## orthorhombic SnAg2Se3 (Imm2)
r²SCAN+rVV10 results
mean atoms-in-molecules (AIM) basin volume for Ag: 23.7 Å³
mean atoms-in-molecules (AIM) basin volume for Sn: 22.3 Å³
mean atoms-in-molecules (AIM) basin volume for Se: 31.5 Å³

## monoclinic IrPb2SrO6 (P2_1/c)
r²SCAN results
electric field gradient (EFG) Vzz at strontium nuclei: -8.17 ×10²¹ V/m²
Sr quadrupolar asymmetry parameter ηQ: 0.36
magnitude of CQ(Sr): 60.3 MHz
highest ν_NQR(Sr): 9.94 MHz
electric field gradient (EFG) Vzz at lead nuclei: -7.45 ×10²¹ V/m²
Pb quadrupolar asymmetry parameter ηQ: 0.90